When C2NO2Ti6 [C2/m] is calculated with r²SCAN, the Ti 3d orbital occupancy per atom is 2.7, the occupied Ti 3d band centre relative to EF is -3.21 eV, the C 2p orbital occupancy per atom is 3.4, the occupied C 2p band centre relative to EF is -4.15 eV, the O 2p orbital occupancy per atom is 5.0 and the occupied O 2p band centre relative to EF is -7.35 eV. When EuGaO12Rb2Si4 [C2/c] is calculated with r²SCAN, the O 2p orbital occupancy per atom is 5.1 and the mean energy of the filled oxygen 2p states measured from the valence band edge is -2.98 eV. We ran r²SCAN on H8LaN4Na [Cc] and found that its H 1s orbital occupancy per atom is 0.4 and its mean energy of the filled hydrogen 1s states measured from the valence band edge is -5.68 eV. We ran r²SCAN+rVV10 on Rb2Se8U3 [C2/m] and found that its Rb 4p orbital occupancy per atom is 6.0, its mean energy of the filled rubidium 4p states measured from the valence band edge is -10.80 eV, its U 6d orbital occupancy per atom is 2.5, its U 5f orbital occupancy per atom is 2.8, its mean energy of the filled uranium 5f states measured from the valence band edge is -1.16 eV and its Se 4p orbital occupancy per atom is 4.4. We ran r²SCAN on Ca3O6Te [R-3] and found that its Te 5s orbital occupancy per atom is 0.6, its mean energy of the filled tellurium 5s states measured from the valence band edge is -8.53 eV, its Te 5p orbital occupancy per atom is 1.2, its mean energy of the filled tellurium 5p states measured from the valence band edge is -4.65 eV, its O 2p orbital occupancy per atom is 5.2 and its mean energy of the filled oxygen 2p states measured from the valence band edge is -1.70 eV. When PtRhSi [F-43m] is calculated with r²SCAN, the Rh 4d orbital occupancy per atom is 8.4, the occupied Rh 4d band centre relative to EF is -2.72 eV, the Pt 5d orbital occupancy per atom is 9.0, the occupied Pt 5d band centre relative to EF is -4.00 eV, the Si 3p orbital occupancy per atom is 2.7 and the occupied Si 3p band centre relative to EF is -4.86 eV. We ran r²SCAN on La2O7ScTa [Imma] and found that its Ta 5d orbital occupancy per atom is 2.3, its mean energy of the filled tantalum 5d states measured from the valence band edge is -3.81 eV, its O 2p orbital occupancy per atom is 4.9 and its mean energy of the filled oxygen 2p states measured from the valence band edge is -2.13 eV. When K3Mo2NpO10 [P-1] is calculated with r²SCAN+U, the K 3p orbital occupancy per atom is 6.0, the mean energy of the filled potassium 3p states measured from the valence band edge is -12.42 eV, the Np 6d orbital occupancy per atom is 1.5, the mean energy of the filled neptunium 6d states measured from the valence band edge is -3.95 eV, the Np 5f orbital occupancy per atom is 3.8 and the mean energy of the filled neptunium 5f states measured from the valence band edge is -1.12 eV. We ran r²SCAN+U on AlCrO6Y2 [P2_1/c] and found that its Y 4d orbital occupancy per atom is 1.2, its mean energy of the filled yttrium 4d states measured from the valence band edge is -3.67 eV, its Al 3p orbital occupancy per atom is 0.6, its mean energy of the filled aluminum 3p states measured from the valence band edge is -4.73 eV, its Cr 3d orbital occupancy per atom is 4.1 and its mean energy of the filled chromium 3d states measured from the valence band edge is -2.23 eV. When ErTi2Ga4 [I4/mmm] is calculated with r²SCAN, the Ga 4p orbital occupancy per atom is 2.3 and the occupied Ga 4p band centre relative to EF is -3.09 eV. We ran r²SCAN on CuGe4Pd3Sr2 [P-4m2] and found that its Ge 4p orbital occupancy per atom is 3.1 and its occupied Ge 4p band centre relative to EF is -2.93 eV. We ran r²SCAN on CoSe8Ti4 [C2/m] and found that its Co 3d orbital occupancy per atom is 7.7, its occupied Co 3d band centre relative to EF is -2.11 eV, its Ti 3d orbital occupancy per atom is 2.7, its occupied Ti 3d band centre relative to EF is -3.06 eV, its Se 4p orbital occupancy per atom is 4.5 and its occupied Se 4p band centre relative to EF is -3.54 eV. We ran r²SCAN+rVV10 on C14H16N2O2 [C2/c] and found that its C 2p orbital occupancy per atom is 2.7, its mean energy of the filled carbon 2p states measured from the valence band edge is -5.33 eV, its H 1s orbital occupancy per atom is 0.6, its mean energy of the filled hydrogen 1s states measured from the valence band edge is -6.37 eV, its O 2p orbital occupancy per atom is 4.2 and its mean energy of the filled oxygen 2p states measured from the valence band edge is -5.32 eV. When CuPd6Sc [P4/mmm] is calculated with r²SCAN, the Sc 3d orbital occupancy per atom is 1.7, the occupied Sc 3d band centre relative to EF is -2.71 eV, the Pd 4d orbital occupancy per atom is 9.3, the occupied Pd 4d band centre relative to EF is -2.69 eV, the Cu 3d orbital occupancy per atom is 9.8 and the occupied Cu 3d band centre relative to EF is -2.04 eV. When I2KNa [R-3m] is calculated with r²SCAN+rVV10, the K 3p orbital occupancy per atom is 6.0, the mean energy of the filled potassium 3p states measured from the valence band edge is -12.40 eV, the I 5p orbital occupancy per atom is 5.7 and the mean energy of the filled iodine 5p states measured from the valence band edge is -0.77 eV. We ran r²SCAN on Ba4HfNb9O18 [P4/mmm] and found that its O 2p orbital occupancy per atom is 4.9 and its occupied O 2p band centre relative to EF is -5.54 eV.